Simulation summary

## CaMoO3 in Pnma
r2SCAN+U, with HSE06's ε∞ results
maximum phonon frequency ω_max at Γ (with NAC): 744 cm⁻¹

## K2V3O8 in P4bm
r2SCAN, with HSE06's ε∞ results
maximum phonon frequency ω_max at Γ (with NAC): 1051 cm⁻¹

## monoclinic yttrium ruthenium oxide Y₅Ru₂O₁₂ in C2/m
r2SCAN, with HSE06's ε∞ results
maximum phonon frequency ω_max at Γ (with NAC): 750 cm⁻¹

## trigonal AsNiO₃ in P-31m
r2SCAN+U, with HSE06's ε∞ results
maximum phonon frequency ω_max at Γ (with NAC): 861 cm⁻¹

## GdNbO4 in I41/a
r2SCAN, with HSE06's ε∞ results
maximum phonon frequency ω_max at Γ (with NAC): 838 cm⁻¹

## perovskite NdO₃V
r2SCAN, with HSE06's ε∞ results
maximum phonon frequency ω_max at Γ (with NAC): 709 cm⁻¹

## zircon-type neodymium chromate(V)
r2SCAN+U, with HSE06's ε∞ results
maximum phonon frequency ω_max at Γ (with NAC): 968 cm⁻¹

## orthorhombic perovskite CaCrO₃
r2SCAN, with HSE06's ε∞ results
maximum phonon frequency ω_max at Γ (with NAC): 829 cm⁻¹